{"compound": "ScPdSi", "space_group": "Pnma", "system": "r2SCAN structure, axes b < a < c", "method": "r2SCAN", "ballistic conductance per unit area across the (111) plane [×10¹⁵ S/m²]": 0.502}